First-principles data

TcClF$_3$ (P$\bar{4}$c2, no. 116); r2SCAN; mass density 3.26 g/cc; energy relative to competing phases 23 meV atom⁻¹; cohesive energy E$_c$ 4.04 eV per atom
FeK2RbF6 (Fm-3m, No. 225); r2SCAN+U; mass density 3.00 g/cc; energy relative to competing phases 86 meV atom⁻¹
Ba$_3$ZnON$_2$ (P4/mmm, no. 123); r2SCAN; mass density 5.60 g/cc; energy relative to competing phases 9 meV atom⁻¹; cohesive energy E$_c$ 4.07 eV per atom
Ba$_8$Mn$_2$O$_9$ (P$\bar{3}$m1, no. 164); r2SCAN; mass density 5.58 g/cc; energy relative to competing phases 73 meV atom⁻¹; cohesive energy E$_c$ 5.02 eV per atom
Cs$_4$CoO$_2$I (Immm, no. 71); r2SCAN; mass density 3.67 g/cc; energy relative to competing phases 88 meV atom⁻¹; cohesive energy E$_c$ 3.03 eV per atom; DOS(E$_F$) 0.33 per eV per atom
LiFeH$_2$ (P4/mmm, no. 123); r2SCAN; mass density 3.47 g/cc; energy relative to competing phases 272 meV atom⁻¹; cohesive energy E$_c$ 2.73 eV per atom; DOS(E$_F$) 0.18 per eV per atom
NaBeP (P4/nmm); LAK; mass density 2.25 g/cc; energy relative to competing phases 38 meV atom⁻¹
Li2MgHfO4 (I-4m2); r2SCAN; mass density 5.95 g/cc; energy relative to competing phases 13 meV atom⁻¹; cohesive energy E$_c$ 5.81 eV per atom
Tl$_2$Pb$_3$Se$_4$ (P$\bar{3}$m1, no. 164); r2SCAN+rVV10; mass density 8.35 g/cc; energy relative to competing phases 1 meV atom⁻¹; cohesive energy E$_c$ 3.35 eV per atom
Na$_7$AsTe$_2$ (I4/mmm, no. 139); r2SCAN; mass density 2.90 g/cc; energy relative to competing phases 41 meV atom⁻¹; cohesive energy E$_c$ 2.35 eV per atom
Co$_6$AlGe$_6$ (P6/mmm, no. 191); PBE; mass density 7.91 g/cc; energy relative to competing phases 121 meV atom⁻¹; cohesive energy E$_c$ 4.44 eV per atom; DOS(E$_F$) 0.34 per eV per atom
Cs$_7$Co$_7$O$_{16}$ (P$\bar{4}$, no. 81); r2SCAN+U; mass density 4.53 g/cc; energy relative to competing phases 98 meV atom⁻¹
NaSr$_2$TcH$_6$ (Fm$\bar{3}$m, no. 225); r2SCAN; mass density 4.17 g/cc; energy relative to competing phases -42 meV atom⁻¹; cohesive energy E$_c$ 3.03 eV per atom
Tl$_4$InS$_3$ (I4/m, no. 87); r2SCAN+rVV10; mass density 8.00 g/cc; energy relative to competing phases 87 meV atom⁻¹; cohesive energy E$_c$ 3.09 eV per atom
Ba$_2$WMoO$_6$ (Fm$\bar{3}$m, no. 225); r2SCAN; mass density 8.00 g/cc; energy relative to competing phases 46 meV atom⁻¹; cohesive energy E$_c$ 6.13 eV per atom; DOS(E$_F$) 0.14 per eV per atom
HBO$_2$ (Cc, no. 9); r2SCAN; mass density 2.64 g/cc; energy relative to competing phases 63 meV atom⁻¹; cohesive energy E$_c$ 5.50 eV per atom; vs measured: HBO2 (cubic, P-43n): density = 2.486 g/cm³ (298 K)